At the r2SCAN+rVV10 shifted to the HSE06 gap level, KPbBiBr6 (P-31c, no. 163) shows a lowest photon energy with direct absorption coefficient α_dir ≥ 1 μm⁻¹ of 4.01 eV, a calculated excess of the optical onset over the energy gap of 0.23 eV, a lowest photon energy with direct absorption coefficient α_dir ≥ 10 μm⁻¹ of 4.37 eV, a direct absorption coefficient at 589 nm of 0.00 per μm and an ideal PCE at 0.5 μm absorber thickness (direct transitions only) of 0.0 %.
According to r2SCAN+rVV10 shifted to the HSE06 gap, CsYZnSe3 (Cmcm, no. 63) has a lowest photon energy with direct absorption coefficient α_dir ≥ 1 μm⁻¹ of 3.20 eV, a calculated excess of the optical onset over the energy gap of 0.15 eV, a lowest photon energy with direct absorption coefficient α_dir ≥ 10 μm⁻¹ of 3.75 eV, a direct absorption coefficient at 589 nm of 0.00 per μm and an ideal PCE at 0.5 μm absorber thickness (direct transitions only) of 2.6 %.